Computed values

amorphous In2O3, 72 In atoms, defect-free, quenched sample 5
functional: r2SCAN meta-GGA
remark: such values missed their lab check, which had only other elements; a learned potential made the glass
mean size of the quadrupole coupling C_Q of ¹¹⁵In (over all): 194 MHz
mean size of the quadrupole coupling C_Q of ¹¹⁵In (over the 24 bonded to 5 O): 204 MHz
mean size of the quadrupole coupling C_Q of ¹¹⁵In (over the 46 bonded to 6 O): 186 MHz

In-Ga-Zn oxide (amorphous, 10:1:1 metal atomic ratio), 60 In atoms, melt-quench model no. 5, without defects
functional: HSE06 on r²SCAN geometries
remark: such values missed their lab check, which had only other elements; a learned potential made the glass
mean size of the quadrupole coupling C_Q of ¹¹⁵In (over all): 208 MHz
mean size of the quadrupole coupling C_Q of ¹¹⁵In (over the 31 bonded to 5 O): 223 MHz
mean size of the quadrupole coupling C_Q of ¹¹⁵In (over the 29 bonded to 6 O): 192 MHz

In-Ga-Zn oxide (amorphous, 1:2:1 metal atomic ratio), 18 In atoms, melt-quench model no. 7, without defects
functional: HSE06 on r²SCAN geometries
remark: such values missed their lab check, which had only other elements; a learned potential made the glass
mean size of the quadrupole coupling C_Q of ¹¹⁵In (over all): 206 MHz
mean size of the quadrupole coupling C_Q of ¹¹⁵In (over the 6 bonded to 5 O): 217 MHz
mean size of the quadrupole coupling C_Q of ¹¹⁵In (over the 11 bonded to 6 O): 204 MHz

amorphous In-Ga mixed oxide with a molar In-to-Ga ratio of 2:1, 48 In atoms, melt-quench model no. 5, without defects
functional: r2SCAN meta-GGA
remark: such values missed their lab check, which had only other elements; a learned potential made the glass
mean size of the quadrupole coupling C_Q of ¹¹⁵In (over all): 192 MHz
mean size of the quadrupole coupling C_Q of ¹¹⁵In (over the 15 bonded to 5 O): 183 MHz
mean size of the quadrupole coupling C_Q of ¹¹⁵In (over the 29 bonded to 6 O): 195 MHz
mean size of the quadrupole coupling C_Q of ¹¹⁵In (over the 3 bonded to 7 O): 155 MHz